Computed values

* interstitial H in amorphous In-W-Zn oxide (In:W:Zn = 3:1:2), mean over 3 sites with 2 In around the hydroxyl's O, Fermi level at the conduction band minimum, against ½H2: HSE06 (remark: a learned potential made the glass; not checked against measurements; single trapped electrons weren't searched, and may be lower in hybrids) formation energy (charge +1) -0.26 eV
* cubic SrTiO3 (Pm-3m) doped with Ta on 6.25% of the Ti sites (1.0×10²¹ cm⁻³), neutral dopants in a periodic supercell, undoped r2SCAN lattice parameters, without SOC: LAK on r2SCAN geometries (remark: not checked against measurements; forms that distort the whole host were lower) shift of the valence band edge on doping (aligned at the host's cores) -0.075 eV, spectral weight kept by the valence band edge 99 %, share of the valence band edge on Ta 0.0 %, shift of the conduction band edge on doping (aligned at the host's cores) 0.055 eV, spectral weight kept by the conduction band edge 99 %, share of the conduction band edge on Ta 3.1 %
* gaseous Ge(SH)2, name: bis(sulfanyl)germanium: G0W0@ωB97X-D3(BJ)//ωB97X-D3(BJ) binding energy of occupied level 7 (counted from the highest, with levels of like energy grouped) 16.5 eV
* (101)-oriented alpha-cristobalite SiO2 with 4.9 Q3 Si-OH surface sites per nm², band of the Si-O stretch of OH bonded to Si (mixed with the bend of OH bonded to Si; motion of the slab's own bonds; the lower in wavenumber of 2 such; one mode per cell) at the reacting site after the step O-MoCl4* + N2H4 → O-MoCl3(NHNH2)* + HCl (earlier: MoCl5 binds at O-H and loses Cl as HCl), 1.6 nm² supercell: PBEsol (remark: such values missed their lab check in r2SCAN+rVV10; the product may have lower forms) harmonic wavenumber 920 cm-1
* gaseous TiCl(NMe2)2, name: chlorobis(dimethylamido)titanium: G0W0@ωB97X-D3(BJ)//ωB97X-D3(BJ) (remark: not checked against measurements) binding energy of occupied level 7 (counted from the highest, with levels of like energy grouped) 12.0 eV, binding energy of occupied level 8 (counted from the highest, with levels of like energy grouped) 12.0 eV, binding energy of occupied level 9 (counted from the highest, with levels of like energy grouped) 13.1 eV, binding energy of occupied level 10 (counted from the highest, with levels of like energy grouped) 13.4 eV, binding energy of occupied level 11 (counted from the highest, with levels of like energy grouped) 14.0 eV, binding energy of occupied level 12 (counted from the highest, with levels of like energy grouped) 15.3 eV
* hydroxyl-covered β-Ga2O3(010) (terminal OH: 5.8/nm², bridging OH: 5.8/nm²) after an uptake of 5.8 HF/nm², reaction HF(g) → HF(surface, split or whole), surface unit cell of 1.37 nm²: r2SCAN+rVV10 (remark: not checked against measurements; the starting surface has a lower form) mean reaction energy (from zero up to this coverage) -1.31 eV, mean reaction energy (from 4.4 per nm² up to this coverage) -1.13 eV
* the second transition state in the aqueous cleavage of the Si-N bond of Si(NHSiH3)2(NH2)-NHSiH3 (a cluster model of silicon nitride) by H2PO4⁻, 3 further explicit waters, etchant at 1 mol/L, associative path; at this point: H transfer: ωB97M-V/SMD//B3LYP-D4 Si-N Wiberg bond order (bond to the leaving group) 0.58, intrinsic atomic orbital charge on the central Si 1.71 e, intrinsic atomic orbital charge on the leaving N -1.06 e
* gaseous Zr(SiCl3)Cl3, name: trichloro(trichlorosilyl)zirconium: binary-encounter-Bethe (BEB) theory on G0W0 levels//ωB97X-D3(BJ) (remark: not checked against measurements) peak total electron-impact ionization cross section 27.1 Å², electron energy at the peak of the ionization cross section 68 eV
* Ge-doped ZnO (P63mc, 6.25% of Zn sites substituted, 2.6×10²¹ cm⁻³), periodic array of neutral dopants, undoped r2SCAN lattice, site symmetry m, no SOC: TASK on r2SCAN geometries (remark: not checked against measurements) shift on doping of the lowest level into which the valence band edge splits -0.189 eV, spectral weight of the lowest level into which the valence band edge splits 18 %, shift on doping of the second-lowest level into which the valence band edge splits -0.050 eV, spectral weight of the second-lowest level into which the valence band edge splits 36 %, shift on doping of the third-lowest level into which the valence band edge splits 0.010 eV, spectral weight of the third-lowest level into which the valence band edge splits 12 %
* C_Si–F complex near the interface between SiO2 and the polar faces of 4H-SiC, d = 0.8 Å into 4H-SiC, interface 1: SiO2/Si-face 4H-SiC(0001): HSE06 (remark: one site in one model; one charge is only metastable; this method missed its lab check) transition level above valence band of 4H-SiC (0/-1) 4.05 eV
* Ti2N in P42/mnm, Pd migration by the vacancy mechanism, on Ti's site, paired with a vacancy of Ti: r2SCAN (remark: not checked against measurements; activation energies built on it missed their lab check) migration barrier (in all three dimensions) 2.33 eV, top of the highest hop in which the guest moves (above the lowest guest-vacancy pair) 1.07 eV
* amorphous Ga-Zn oxide (Ga:Zn = 1:2), O atom (bonded to 2 Ga and 1 Zn; 3.87 Å from the defect) at an O vacancy (charge +2; the missing O was bonded to 1 Ga and 2 Zn; nearest metals Zn at 1.8 Å, Ga at 1.9 Å, Zn at 2.2 Å, Ga at 3.1 Å and Zn at 3.4 Å): r2SCAN (remark: not checked against measurements; a learned potential made the glass; includes a lasting rearrangement of the glass; without the cell's charged background, about 0.2 eV higher per unit of positive charge; with the core hole its sign may differ) initial-state O 1s binding-energy shift (relative to its element's mean in the defect-free film) 0.09 eV, initial-state O 1s binding-energy shift (relative to the same atom without the defect) 0.19 eV